With HSE06-D3(BJ)//r2SCAN+rVV10, we obtain for the etch step (*Ge)2(*GeH)GeH + H(g) → (*Ge)(*GeH)GeH2 + *Ge• (H• breaking the Ge-Ge back bond) on Ge(100)-(2×1):H with one H on each dimer atom (cell area 1.28 nm²) (remark: not checked against measurements) a reaction energy with the separated reactants as the zero of energy of -0.94 eV.
With HSE06 on r2SCAN geometries, we obtain for an O atom (bonded to 3 In and 1 Zn; 3.51 Å from the defect) at an O vacancy (charge +2; the missing O was bonded to 2 In and 1 Zn; nearest metals Zn at 2.2 Å, In at 2.6 Å, In at 2.6 Å, Zn at 2.9 Å and In at 3.1 Å) in amorphous In-Ga-Zn oxide (In:Ga:Zn = 3:1:2) (remark: such values missed their lab check; a learned potential made the glass) a C_Q (e²qQ/h) of ¹⁷O of -1.88 MHz.
Calculations on Ga(C2H5)2(NH2) + NH3 → Ga(C2H5)(NH2)2 + C2H6 (gas-phase protonolysis) with PW6B95-D3(BJ)//ωB97X-D3(BJ) yield a molar reaction enthalpy Δ_rH at T = 298 K of -56.2 kJ/mol.
With HSE06-D3(BJ)//r2SCAN+rVV10, we obtain for the reaction AlMe3 → AlMe2* + Me* (dissociative adsorption) on clean ZnO(10-10) surface (wurtzite, B4) (surface supercell of 1.34 nm²) (remark: r2SCAN+rVV10 missed its lab check on barriers) an E_a from the adsorbed state of 1.57 eV, a transition-state energy relative to the separated reactants of -1.00 eV, a reverse barrier height E_b,rev of 0.10 eV and an overall activation energy, largest rise from any state to a later one of 1.57 eV.
Calculations on ZrC in Fm-3m (in shear on (110) along [1-10], other stresses relaxed) with DFT (r2SCAN) (remark: past the first instability in r2SCAN) yield a shear-induced dilatation at 14% shear strain of 2.7 %, a shear-induced dilatation at 17.5% shear strain of 4.1 %, a shear-induced dilatation at 21% shear strain of 5.9 %, a shear-induced dilatation at 24.5% shear strain of 7.8 %, a shear-induced dilatation at 28% shear strain of 9.7 % and a shear-induced dilatation at 31.5% shear strain of 11.9 %.
With DFT (r2SCAN), we obtain for a Ga atom (bonded to 5 O; 3.85 Å from the defect) at interstitial H (charge -1; as H on metal; nearest metals Zn at 1.6 Å, Zn at 1.7 Å, Ga at 3.2 Å, Ga at 3.2 Å and Ga at 3.5 Å) in non-crystalline Ga-Zn oxide of metal composition Ga:Zn = 1:1 (remark: such values missed their lab check; a learned potential made the glass; usually not the lowest form at this charge; includes a lasting rearrangement of the glass) a gallium-71 quadrupolar coupling C_Q of 10.5 MHz and an asymmetry η_Q of the quadrupole coupling tensor of 0.57.
Calculations on an In atom (bonded to 5 O; 3.86 Å from the defect) at interstitial H (charge +1; as a hydroxyl; nearest metals Zn at 2.4 Å, Zn at 2.4 Å, Zn at 2.6 Å, Ga at 2.8 Å and Zn at 2.8 Å) in amorphous mixed oxide of indium, gallium and zinc in the atomic proportions 1:3:6 with LAK on r2SCAN geometries (remark: such values missed their lab check, which had only other elements; a learned potential made the glass; includes a lasting rearrangement of the glass) yield a C_Q(¹¹⁵In) of 313 MHz.
Calculations on the F–H complex (F_{O}–H_{i}) in zircon-type HfSiO4 (charge +1, spin 1/2, about C1 symmetry, nucleus: O with 1 Si at 1.61 Å and 2 Hf at 2.15 to 2.25 Å, 2.06 Å from the atom with the most spin) with hybrid DFT (HSE06) (remark: this charge is never the stable one) yield a net p-electron spin within the atom's projector augmented-wave sphere of 0.070 electrons.
With r2SCAN ΔSCF on r2SCAN+rVV10 geometries, we obtain for a surface Hf atom (bonded to 8 O; 2.1 Å below the adsorbate-free surface's top heavy atom) beside reacted F2 (split into 2 × F (on Hf)) on hydroxylated monoclinic (-111) HfO2 with surface densities of 2.3 × 10¹⁴ cm⁻² terminal OH, 2.3 × 10¹⁴ cm⁻² bridging OH and 2.3 × 10¹⁴ cm⁻² H2O (coverage 0.76 × 10¹⁴ cm⁻²) (remark: its lab check passed, but had no case like this; its calibration, in a metal, may not carry over; other products may be lower; less sure for a transition metal in a compound) a Hf 4f7/2 core-level binding energy (CLBE, from the surface's pre-adsorption vacuum level, aligned to one measured peak) of 21.03 eV.
Calculations on the Mg–H complex (Mg_{B}–H_{i}) in h-BN (at the measured lattice, charge -1, spin 1/2, about Cs symmetry, nucleus: H with 1 N at 1.02 Å and 1 Mg at 2.07 Å, part of the defect, 4.12 Å from the atom with the most spin) with PBEsol on HSE06 geometries (remark: this charge is never the stable one) yield an A_iso(¹H) of -1.57 MHz, a ¹H anisotropic hyperfine constant b (A∥ = a + 2b) of 2.12 MHz and a Voronoi spin population of the atom of 0.004 electrons.
With HSE06 ΔSCF on r2SCAN geometries, we obtain for an In atom (with a share of the trapped electrons; neighbours O at 2.17, 2.20, 2.26 and 2.29 Å; nearest metal Zn at 2.76 Å; 2.33 Å from the defect) at an O vacancy holding one H (charge -1; as H on metal; the missing O was bonded to 2 In and 2 Zn; nearest metals Zn at 1.9 Å, In at 2.1 Å, In at 2.3 Å, Zn at 2.7 Å and Zn at 3.2 Å) in amorphous In-Zn oxide (In:Zn = 1:2) (remark: not checked against measurements; a learned potential made the glass; it may ionize in a larger cell; metals trap two of the electrons, and in HSE06 such forms are almost never as stable as charge +1; without the cell's charged background, about 0.2 eV higher per unit of positive charge) an In 3d core-level shift (CLS) from the mean In binding energy in the pristine film of -0.68 eV.
With r2SCAN+rVV10, we obtain for the reaction I(g) → I(surface) on initially bare Au(100), after adsorbing 3.0 I per nm² (1.34 nm² cell) (remark: this method missed its lab check) a mean reaction energy between zero coverage and this coverage of -2.59 eV.
Calculations on a short-circuited LaNiO3/PbZr0.5Ti0.5O3/LaNiO3 (001) capacitor with a tetragonal P4mm film and LaO-terminated electrodes (17 cation planes, (Zr,Ti)O2 outer planes, ordered alloy, electrodes of cubic perovskite LaNiO3 strained to the film lattice, abrupt interfaces and one polar domain) with PBEsol on r2SCAN+rVV10 geometries (remark: not checked against measurements; the electrode is strained by up to 5.1%; sensitive to spin; carriers spilled into the film in r2SCAN+rVV10, so barriers and fields reflect a pinned band edge, not the interface) yield an internal electric field along the film normal (positive along the polarization) of -5.0 MV/cm.
With ωB97X-D3(BJ), we obtain for the product complex for the gas-phase protonolysis reaction RhClI2 + HI → RhI3 + HCl (S = 0) a Hirshfeld charge of the first reactant fragment of -0.03 e.
With PBEsol ΔSCF on HSE06 geometries, we obtain for an Al atom (bonded to 1 H at 1.77 Å and 4 O at 1.81 to 1.87 Å; bonded to the added H; 5.3 Å into the amorphous Al2O3 from the other interface) at interstitial H (charge -1; 4.7 Å into the amorphous Al2O3 from the interface) in a stack of amorphous HfO2 on an amorphous Al2O3 substrate (remark: atoms' shifts narrowly missed their lab check; one small model of the interface; the frozen core made Al's shifts 12% off in test molecules) an Al 2p binding energy shift with respect to the same atom without the defect of -0.31 eV, a contribution of initial-state effects to the aluminum 2p XPS shift compared with the same atom without the defect of -0.18 eV and a final-state (screening) contribution to the Al 2p binding energy shift relative to the same atom in the defect-free structure of -0.13 eV.
Calculations on a free-standing (100) film of 8 cation layers cut from tetragonal (P42/nmc) Hf0.5Zr0.5O2 (indexed on a 3.6 × 3.6 × 5.2 Å cell, Hf and Zr in alternate planes, with 1 × (O added as a peroxide) on each face per 37 Å² cell) with PBEsol on r2SCAN+rVV10 geometries (remark: not checked against measurements; the bare film is only metastable; it may have no barrier to the lower form; only metastable) yield an oxygen adsorption energy E_ads per adatom in the peroxo configuration, with respect to the clean film and O2 (exothermic if negative) of -0.116 eV.
Calculations on layered hexagonal phase of AlN containing magnesium at 12.5% and germanium at 12.5% of the cation sites, constrained to stay flat (stress-free, Al36Mg6Ge6N48 SQS supercell, one configuration) with HSE06 on r2SCAN+rVV10 geometries (remark: not checked against measurements) yield an energy referenced to the wurtzite polymorph of 233.7 meV per formula unit.
Calculations on a C atom (bonded to 2 H, N and C; one of 2 alike) of gaseous pyrrolidine (molecule in isolation) with all-electron r2SCAN ΔSCF on r2SCAN+rVV10 geometries yield a C 1s BE shift from C with 4 bonded H neighbors in CH4 vapor of 0.30 eV.
With rev-vdW-DF2, we obtain for CHC(O)CCHC(ads) on Ir(100) a minimum bond length from adsorbed-species carbon to surface iridium of 1.93 Å, a largest C-C bond length inside the adsorbate of 1.51 Å, a C–H bond length in the adsorbate of 1.10 Å and a C–O bond length in the adsorbate of 1.22 Å.
With hybrid DFT (HSE06), we obtain for Ir on Al's site in alpha-Al2O3 in R-3c (charge +1, spin 1/2, about C3 symmetry, nucleus: Al with 6 O at 1.84 to 1.99 Å, 3.57 Å from the atom with the most spin, mean of 3 alike) an aluminum-27 nuclear quadrupole coupling eQV_zz/h of 2.76 MHz, an asymmetry of the EFG tensor of 0.44, a Voronoi spin population of the atom of 0.001 electrons and a net p-electron spin within the atom's projector augmented-wave sphere of 0.001 electrons.
Calculations on Si–N bond scission by aqueous HF/HCl in the SiN_x model cluster Si(NHSiH3)F2-NHSiH3 (with 3 extra water molecules treated explicitly, 1 mol L⁻¹ preassembled etchant, via an associative pathway) with PBE0-D3(BJ)/SMD//B3LYP-D4 (remark: this method missed its lab check) yield a G(TS3, Si-O forming) − G(separated reactants) at 25 °C of -0.9 kJ/mol, a ΔG(separated reactants → adduct Int4) at 25 °C of -65.5 kJ/mol, a Gibbs free energy of the fourth transition state (H transfer) relative to the separated reactants at 25 °C of -55.1 kJ/mol, a free-energy difference at 25 °C (fifth intermediate, an adduct, minus separated reactants) of -53.9 kJ/mol, a relative free energy ΔG of the Si–N bond-breaking transition state TS5 at 25 °C (separated reactants taken as zero) of -11.5 kJ/mol and a G(product complex) − G(separated reactants) at 25 °C of -67.2 kJ/mol.
Calculations on the reaction MoH2Cp2* → MoHCp2* + H* on Si-terminated tetragonal MoSi2(112) precovered with 4.8 I per nm² (A = 1.65 nm²) with harmonic transition-state theory on RPBE//rev-vdW-DF2 (remark: the surface itself rearranges; the layer rearranges into a higher form than its reference, and a lower one may exist; any barrier to entering the layer is left out; may be too fast, as any rise to the separated fragments isn't counted) yield a log10 of the probability of reaction per impinging gas molecule at 300 °C, provided the layer does not block it of -28.2.
With transition-state theory on r2SCAN+rVV10, we obtain for the reaction Zn(CH3)2(g) → ZnCH3* + CH3* (dissociative adsorption; ZnCH3 goes to the P atom and CH3 to the In atom) at two top atoms that face each other across a trough (bare In and bare P) on clean (110)-oriented InP surface (surface supercell of 1.47 nm²) (remark: this method missed its lab check on barriers) a common logarithm of the rate constant in s⁻¹ for the adsorbed reactant to cross the barrier at 400 °C of 11.4, a common logarithm of the rate constant in s⁻¹ for the adsorbed reactant to cross the barrier at 550 °C of 11.7 and a common logarithm of the rate constant in s⁻¹ for the adsorbed reactant to cross the barrier at 700 °C of 12.0.
With r2SCAN on r2SCAN+rVV10 geometries, we obtain for one triplet O2 molecule in amorphous MgAl2O4 (at one cell's bottleneck, in a ring of 4 Al, 1 Mg and 5 O atoms, centred 1.93 Å from the nearest atom of the undisturbed glass, closest contact O to Al 2.22 Å) (remark: not checked against measurements; a learned potential made the glass; bonds of the glass change; the search can miss sites where the gas takes an electron or reacts; for the intact gas, which may also react with the glass; the gas is partly an ion, which semilocal DFT favours; some of the gas's spin passes to the glass; one of the path's saddles is unconfirmed, so the barrier may be too low; a lower path may be missing) an E_a for permeation (highest transition state on the easiest route through the glass vs. the free gas) of 4.51 eV and a percolation barrier for diffusion through the glass, measured from the deepest site of 3.02 eV.